Calculated properties

Al1 Ca4 Zn2 (R-3m, No. 166), Ge(Al), 1 in every 4 substituted / r2SCAN / lattice constant a 5.157 Å / lattice constant c 25.48 Å / mean distance from the doped site to its 14 nearest neighbours 3.364 Å / change in volume per atom -0.333 %
ZnTe (zinc telluride) (P6422, No. 181), Si(Zn), 8.33% Si-doped / HSE06 / lattice constant a 4.296 Å / lattice constant c 9.855 Å / mean distance from the doped site to its 4 nearest neighbours 2.829 Å / change in volume per atom 0.529 %
Se2 Te4 W3 (P-6m2, No. 187) / r2SCAN+rVV10 / lattice constant a 3.451 Å / lattice constant c 21.54 Å
Fe1 Mn1 Ni3 Pt1 (P4mm, No. 99) / PBEsol / lattice constant a 2.621 Å / lattice constant c 10.34 Å / density 11.27 g/cm³ / mean distance to the nearest neighbour 2.501 Å / shortest distance between two atoms 2.463 Å
RhAl3S6 (R-3) / HSE06 / lattice constant a 5.983 Å / lattice constant c 16.84 Å / density 3.591 g/cm³ / mean distance to the nearest neighbour 2.377 Å / shortest distance between two atoms 2.373 Å
As2 Ga1 In2 Sb1 (P-3m1, No. 164) / r2SCAN / lattice constant a 3.969 Å / lattice constant c 10.25 Å
ZrSn2SSe5 (Cm) / HSE06+D3 / lattice constant a 14.19 Å / lattice constant b 3.782 Å / lattice constant c 9.221 Å / density 5.307 g/cm³ / mean distance to the nearest neighbour 2.631 Å / β of the conventional cell 107.1 °
Zr6RuBi2 (P31m) / r2SCAN / lattice constant a 7.985 Å / lattice constant c 3.680 Å
Bi3 S3 Se1 (P21/m, No. 11) / r2SCAN / lattice constant a 9.097 Å / lattice constant b 3.882 Å / lattice constant c 11.42 Å
InS (indium monosulfide) (Pnnm, No. 58), Bi(In), 1 in every 16 substituted / r2SCAN / lattice constant a 4.494 Å / lattice constant b 11.02 Å / lattice constant c 3.984 Å / mean distance from the doped site to its 4 nearest neighbours 2.765 Å / change in volume per atom -0.707 %
Co5 Mo1 Ru1 Ta1 (Amm2, No. 38) / r2SCAN / lattice constant a 4.129 Å / lattice constant b 5.164 Å / lattice constant c 8.960 Å / density 11.69 g/cm³ / mean distance to the nearest neighbour 2.485 Å / mean distance from Co to its 12 nearest neighbours 2.558 Å
RbTlS (R3m) / HSE06 / lattice constant a 4.371 Å / lattice constant c 19.11 Å
LuCuZnAs2 (P3m1) / r2SCAN / lattice constant a 4.053 Å / lattice constant c 6.645 Å / density 7.968 g/cm³ / mean distance to the nearest neighbour 2.540 Å / shortest distance between two atoms 2.463 Å
Ge1 Hf1 Ti1 (P4/nmm, No. 129) / r2SCAN / lattice constant a 3.796 Å / lattice constant c 7.349 Å
Ag1 Au5 Ga1 (P4/mmm, No. 123), Al(Ga), 1 in every 4 substituted / r2SCAN / lattice constant a 4.202 Å / lattice constant c 7.124 Å / mean distance from the doped site to its 8 nearest neighbours 2.586 Å / change in volume per atom -0.193 %
In2 Mn1 O6 Sn1 (R-3, No. 148) / r2SCAN (remark: not the ground state) / lattice constant a 5.496 Å / lattice constant c 14.85 Å
C4 Hf1 Mo1 Zr2 (R3m, No. 160), Ta(Mo), 1 in every 4 substituted / r2SCAN / lattice constant a 3.255 Å / lattice constant c 31.91 Å / mean distance from the doped site to its 6 nearest neighbours 2.238 Å / change in volume per atom 0.494 %
Ge2 Mo3 Si4 (I4/mmm, No. 139), Bi(Ge), 25% Bi-doped / r2SCAN / lattice constant a 3.276 Å / lattice constant c 24.51 Å / mean distance from the doped site to its 10 nearest neighbours 2.830 Å / change in volume per atom 5.009 %
C4 Hf8 N1 (R-3m, No. 166), Bi(Hf) (3-fold site), 1 in every 16 substituted / r2SCAN / lattice constant a 6.542 Å / lattice constant c 16.08 Å / mean distance from the doped site to its 3 nearest neighbours 2.844 Å / change in volume per atom 1.930 %
Ir3 Mo1 Zr4 (I4/mmm, No. 139) / r2SCAN / lattice constant a 4.691 Å / lattice constant c 12.97 Å
Li1 Na2 S4 Ta1 (P-42m, No. 111) / r2SCAN / lattice constant a 6.865 Å / lattice constant c 6.096 Å
HfZr4N4 (I4/m), Bi substituting for Hf, 1 in 4 / r2SCAN / lattice constant a 7.276 Å / lattice constant c 4.606 Å / mean distance from the doped site to its 4 nearest neighbours 2.484 Å / change in volume per atom 1.594 %
α-nickel molybdate (C2/m, No. 12), W(Mo) (site 1 of 2), 1 in every 4 substituted / HSE06 / lattice constant a 9.605 Å / lattice constant b 8.781 Å / lattice constant c 7.654 Å / mean distance from the doped site to its 4 nearest neighbours 1.818 Å / change in volume per atom 0.212 %
ordered In2.5Ga0.5S4 (I-4, No. 82) / r2SCAN / lattice constant a 9.114 Å / lattice constant c 7.887 Å